DFT results

orthorhombic Ca3VN3 in Cmcm by HSE06 hybrid DFT → computed largest energy gap near the Fermi level 1.882 eV, computed HOMO-LUMO gap 1.882 eV
rhombohedral Bi3SbSeTe5 in R3m, S on the Se site, 1 in 4 by HSE06+D3(BJ) → computed largest energy gap near the Fermi level 0.552 eV, computed HOMO-LUMO gap 0.552 eV
orthorhombic ordered Cd0.25Hg0.75Te in Pmn2_1 by HSE06 hybrid DFT → computed largest energy gap near the Fermi level 0.470 eV, computed HOMO-LUMO gap 0.470 eV
SrLa2O4 in Fd-3m, P substituting for O, 1 in 16 by HSE06 hybrid DFT → computed largest energy gap near the Fermi level 1.853 eV, computed HOMO-LUMO gap 1.280 eV, total spin magnetic moment of the cell 1 μB
rhombohedral ordered Mg0.25Hg0.5Zn0.25S in R3m by HISS → computed largest energy gap near the Fermi level 1.986 eV, computed HOMO-LUMO gap 1.986 eV
monoclinic ordered Sn0.125Si0.875C in C2 by mTASK → computed largest energy gap near the Fermi level 2.184 eV, computed HOMO-LUMO gap 2.184 eV
Ga4AlAsSb4 in Imm2, neutral As-on-Ga antisite (site 3 of 4), 50-atom cell by r2SCAN+rVV10 (remark: doubtful) → computed largest energy gap near the Fermi level 0.225 eV
1T-HfS2 in P-3m1 by r2SCAN+D3(BJ) → computed largest energy gap near the Fermi level 1.349 eV, computed HOMO-LUMO gap 1.349 eV [measured: band gap = 1.96 eV (n-type)]
ramsdellite TiO2 in Pnma, Au substituting for Ti, 1 in 8 by r2SCAN+rVV10 (remark: doubtful) → computed largest energy gap near the Fermi level 0.571 eV [measured: undoped TiO2 (phase not stated): band gap = 3.03 eV (0 K, direct)]
monoclinic ZnIn6P5As2 in C2, middle pair by HSE06 hybrid DFT (remark: doubtful: the run may have ended in a false, metastable or unconverged electronic or spin state) → computed largest energy gap near the Fermi level 0.972 eV, computed HOMO-LUMO gap 0.000 eV
double perovskite Ca2NiWO6, S on the O site (site 3 of 3), 1 in 24 by DFT (PBEsol) → computed largest energy gap near the Fermi level 0.336 eV, computed HOMO-LUMO gap 0.336 eV
monoclinic Ca3V2O8 in C2/m, Ta on the vanadium site, 1 in 8 by HSE06 hybrid DFT (remark: doubtful: the cell isn't fully relaxed) → computed largest energy gap near the Fermi level 5.167 eV, computed HOMO-LUMO gap 5.167 eV [measured: undoped Ca3V2O8 (R3c): optical gap = 3.5 eV (fundamental absorption boundary, optical absorption)]
dolomite-type BaB2SnO6, vanadium on the Sn site, 1 in 4 by HSEsol (remark: doubtful) → computed largest energy gap near the Fermi level 2.973 eV
BeZn4S5 in I-4m2 by HISS → computed largest energy gap near the Fermi level 4.312 eV, computed HOMO-LUMO gap 4.312 eV
cubic AlP, Br on the P site, 3.7% Br by r2SCAN+D3(BJ) → computed largest energy gap near the Fermi level 1.889 eV, computed HOMO-LUMO gap 0.221 eV [measured: undoped AlP (F-43m): band gap = 2.52 eV (0 K, indirect)]
tetragonal CsCdCl2Br in P4/mmm, Se on the Cl site, 1 in 12 by HSE06 hybrid DFT (remark: doubtful) → computed largest energy gap near the Fermi level 1.738 eV